Simulation summary

Crystal, Space group, System, experiment, Method, Remark, Result
monoclinic hafnium dioxide, P2₁/c, "migration of the zirconium interstitial, q = +4", -, r2SCAN, -, "migration barrier along [1 0 0] 2.37 eV; upper bound to the energy barrier for 2D migration in the (0 1 0) plane 2.50 eV; Em (3D, upper bound) 2.52 eV"
wurtzite GaN, P63mc, Ca on Ga's site next to Mg on Ga's site, -, HSE06, -, Eb (positive means attraction) for (Ca_Ga-Mg_Ga)⁰ formed from Ca_Ga⁰ + Mg_Ga⁰ 0.52 eV; Eb (positive means attraction) for (Ca_Ga-Mg_Ga)⁻ formed from Ca_Ga⁰ + Mg_Ga⁻ 0.27 eV; Eb (positive means attraction) for (Ca_Ga-Mg_Ga)²⁻ formed from Ca_Ga⁻ + Mg_Ga⁻ -0.52 eV
LaNPdSi, P4/nmm, "(111)-oriented surface, Si termination above LaN", -, r2SCAN, -, "Si surface-atom displacement along the outward normal, referenced to the slab center -0.06 Å"
La3InO3, C2/m, "(001) surface, ending in La over O and, on the other side, ending in O over La", -, r2SCAN, -, surface energy γ̄ (mean of top and bottom surfaces) 0.92 J/m^2; average isotropic surface stress (positive = tensile) -0.3 N/m
BaO₇Pr₂Sc₂, P4₂/mnm, "Zr_Pr, in the growth environment that most promotes this defect", -, r2SCAN with HSE06 band edges, -, defect formation energy with EF halfway between the VBM and CBM -0.39 eV
Ba(BF₄)₂ (barium tetrafluoroborate), C2/m, "(100)-oriented surface, F termination above B", -, r2SCAN, -, occupied surface-state energy relative to the VBM 0.54 eV; half the trace of the surface stress tensor (tensile positive) 0.6 N/m
delafossite copper(I) aluminate, R3̄m, V_O, -, HSE06, further charges may be stable, double donor level (2+/+) above Ev 0.29 eV; double donor level (2+/+) below Ec 3.20 eV; donor level (+/0) above Ev 0.98 eV; donor level (+/0) below Ec 2.50 eV
BaCaCoN₂, C2/m, "(001)-oriented surface, Ba termination above N", -, r2SCAN, "The ionisation energy lies outside the usual range, so it may be wrong", on-site magnetic moment μ of the outermost Co atoms 1.70 μ_B
Ag₂TeO₃ (silver(I) tellurite), P2₁/c, "(011)-oriented surface, O termination above Te, from the bulk band edges", -, HSE06, -, CBM depth below vacuum 2.67 eV
alpha-dimagnesium silicate, -, "(010)-oriented surface, half a layer of Mg termination above O, from the bulk band edges", -, HSE06, -, VBM depth below vacuum 7.80 eV
C₄H₂Cl₂N₄O₂, C2/c, "S_O, 8f position, fractional coordinates 0.02, 0.16, 0.08, with the compound's decomposition products as reservoirs", -, r2SCAN+rVV10 with HSE06 band edges, further charges may be stable, defect formation energy with EF halfway between the VBM and CBM -0.02 eV
P₁₄SnZn, Pnma, -, -, r2SCAN, -, heat of formation -0.09 eV/atom
As₄MgSi₂Zn, I4̄, "(001)-oriented surface, half a layer of As termination above ZnSi, from the bulk band edges", -, HSE06, -, CBM depth below vacuum 3.95 eV
NaO₂Pr, I4₁/amd, V_Pr, -, HSE06, 4f levels left out, transition level (-/3-) above Ev 1.67 eV; transition level (-/3-) below Ec 3.07 eV
alpha-NbO2, I41/a, "Nb and O on each other's sites, charge: 0", -, r2SCAN, "ends as another defect, in which an exchanged atom lies far from the site that it was given", ΔE for site exchange of a nearby atom pair 6.19 eV
sapphire (aluminium oxide), -, C_Al-Ti_Al complex, -, r2SCAN, C_Al–Ti_Al(-3) has rearranged away from the named sites; C_Al–Ti_Al(-4) has rearranged away from the named sites; the host may rearrange around C_Al–Ti_Al(-4), transition level (3-/4-) above Ev 5.72 eV
B₄FeMn₃, Pm, "(001)-oriented surface, Fe termination above B", -, r2SCAN, -, workfunction 3.62 eV
NaCl (common salt), -, "(110)-oriented surface, half a layer of NaCl termination above NaCl", "NaCl (Fm-3m): surface energy = 0.3 J/m² (in air, splitting)", r2SCAN, -, surface energy 0.32 J/m^2
BiLa₂, I4/mmm, "(001)-oriented surface, La termination above Bi", -, r2SCAN+rVV10, -, surface energy 0.77 J/m^2
stibnite antimony(III) sulfide, -, "Sᵢ, in the growth environment that most promotes this defect", -, r2SCAN+rVV10 with HSE06 band edges, further charges may be stable, formation energy E_f of the defect with charge +4 for a Fermi level at the top of the valence band -1.18 eV; formation energy E_f of the defect with charge +3 for a Fermi level at the top of the valence band -0.55 eV; formation energy E_f of the defect with charge +2 for a Fermi level at the top of the valence band -0.14 eV; formation energy E_f of the defect with charge +1 for a Fermi level at the top of the valence band 0.81 eV; formation energy E_f of the defect with charge 0 for a Fermi level at the top of the valence band 0.99 eV; formation energy E_f of the defect with charge -2 for a Fermi level at the top of the valence band 3.38 eV
AsGePZn, R3m, "(0001)-oriented surface, As termination above Ge", -, r2SCAN, -, workfunction 5.42 eV
MgHgSeS, R3m, "(11-20) surface, ending in MgHgSeS over MgHgSeS, from the bulk band edges", -, HSE06, -, VBM depth below vacuum 5.73 eV
FeSbSe, P2₁/c, "P_Se, in the growth environment that most promotes this defect", -, r2SCAN with HSE06 band edges, -, defect formation energy with EF halfway between the VBM and CBM 0.23 eV
Pd₃Rb₂Se₄, Fddd, Hᵢ, -, r2SCAN+rVV10 with HSE06 band edges, -, donor level (+/0) above Ev 0.90 eV; donor level (+/0) below Ec 0.73 eV
Ce2SeCl2F2, R-3m, -, -, r2SCAN+rVV10, -, calculated E_gap 0.98 eV
AgLaOTe, P4/nmm, "V_Ag, in the growth environment that most promotes this defect", -, r2SCAN with HSE06 band edges, -, defect formation energy with EF halfway between the VBM and CBM -0.57 eV
Si (elemental silicon), -, In_Si-Oᵢ complex, -, r2SCAN, -, donor level (+/0) above Ev -0.08 eV; acceptor level (0/-) above Ev 0.17 eV
witherite (barium carbonate), -, "migration of the barium interstitial, ion charge: 2, path: the easiest that leads in all three directions", -, r2SCAN on a learned potential's paths, -, migration energy for three-dimensional diffusion 1.04 eV
Cu₂Rb₂S₄Ti, P4₂/mcm, Hᵢ, -, r2SCAN with HSE06 band edges, further charges may be stable, full width at half maximum of the emission band at 300 K for hole capture at charge -1 0.43 eV
In₂O₁₆Rb₂Te₆, P1̄, Hᵢ, -, r2SCAN with HSE06 band edges, -, no-phonon line energy for hole trapping by the defect in charge state 0 2.84 eV; reorganisation energy λ for hole capture by a centre of charge 0 1.53 eV; mean phonon energy ħω for hole capture at q = 0 42 meV; lower bound on the Huang–Rhys factor S for hole capture in charge state 0 36.3; classical hole capture barrier from the configuration coordinate diagram (initial charge 0) 0.28 eV; emission peak energy for radiative hole capture in charge state 0 1.31 eV
Rb₂WO₄ (dirubidium tungstate), C2/m, Rbᵢ, -, r2SCAN with HSE06 band edges, further charges may be stable, full width at half maximum of the emission band at 300 K for hole capture at charge 0 0.77 eV
O₁₂WY₆, R3̄, Zr_Y, -, r2SCAN with HSE06 band edges, further charges may be stable, no-phonon line energy for hole trapping by the defect in charge state 0 3.37 eV; reorganisation energy λ for hole capture by a centre of charge 0 1.01 eV; mean phonon energy ħω for hole capture at q = 0 69 meV; lower bound on the Huang–Rhys factor S for hole capture in charge state 0 14.6; classical hole capture barrier from the configuration coordinate diagram (initial charge 0) 1.37 eV; emission peak energy for radiative hole capture in charge state 0 2.36 eV